- FeSn4 (P4/mcc), +0.5% biaxial strain in the (001) plane: PBEsol+DMFT max. long-lived d moment (PM state) 0.464 μ_B, largest instantaneous d-shell magnetic moment 1.770 μ_B, mass enhancement m*/m 1.441
- Ba2MoO5 (I4mm): MACE-MPA-0+D3(BJ) (machine-learned potential) lowest zone-center optical phonon frequency (negative if imaginary) 56.58 cm^-1
- Sc2HfZr3Al6 (C2): PBEsol (remark: doubtful: it relaxed to a cell whose proportions differ from the given one's by over 8%) E_form -0.44 eV atom⁻¹
- VAg3 (Pm-3m): SevenNet-0 (machine-learned potential) volume 17.2 Å^3/atom
- WAl5 (R32), +1% biaxial strain in the (10-10) plane: HSE06 density of states N(E) averaged over approximately E_F ± 0.2 eV 0.258 states/eV per atom, E_strained − E_unstrained 2.783 meV/atom, average in-plane stress (tensile positive) 2.979 GPa
- Sc4Se3Te3 (R-3m): LDA (remark: doubtful: it includes the strain energy of another functional's geometry) E_form -1.48 eV atom⁻¹
- TiRu4Al3 (P4/mmm): PET-OMat-S (machine-learned potential) (remark: without LO-TO splitting) highest-frequency Γ mode without LO–TO splitting 334 cm^-1
- TiMnO4 (P2_1/c): r2SCAN+rVV10 maximum site-projected spin moment 2.742 μ_B
- Re2SSeTe2 (R3m): rVV10 E_form 0.07 eV atom⁻¹
- PbGe3 (P3m1), lattice fixed to that of SnGe3: LAK density of states N(E) averaged over approximately E_F ± 0.2 eV 0.242 states/eV per atom
- Mo4CuGeC2 (P-6m2): r2SCAN E_form 0.03 eV atom⁻¹
- Na2La2NCl5 (I4/mmm): r2SCAN-L (remark: doubtful: the gap is so narrow that the bands may be crossed or inverted) calculated E_g 0.08 eV